Calculated properties

SOGGA run on Ca2FeN2 [C2/m] (remark: not the ground state) finished: density of states within about 0.4 eV of the Fermi energy = 0.380 states/eV per atom, spin polarization near the Fermi level = -3.04 %, max. atomic spin moment ms = 1.541 μ_B
DFT-HSE06 run on Sr₃Ag₂Sn₂P₄ [P3̄m1], at the lattice parameters of Sr₃Ag₂Zn₂P₄ finished: density of states within about 0.4 eV of the Fermi energy = 0.102 states/eV per atom
DFT-PBEsol run on Zr4Ti4SiGe3 [I4mm] finished: density of states within about 0.4 eV of the Fermi energy = 0.823 states/eV per atom, Hill-averaged shear modulus GH = 61.99 GPa, E_VRH = 161.9 GPa, highest phonon frequency at q = 0 for the cell used in the calculation = 347.9 1/cm, ΔE_mix vs. P4/nmm ZrTiSi and P4/nmm ZrTiGe = 0.067 meV atom⁻¹, VRH Poisson's ratio = 0.306
DFT-PBEsol run on Mn₂CoPt₉ [P3̄m1] (remark: not the ground state) finished: density of states within about 0.4 eV of the Fermi energy = 1.019 states/eV per atom, spin polarization near the Fermi level = -11.84 %, Hill-averaged shear modulus GH = 104.4 GPa, E_VRH = 275.4 GPa, single-crystal elastic constant C11 = 415.9 GPa, single-crystal elastic constant C12 = 185.6 GPa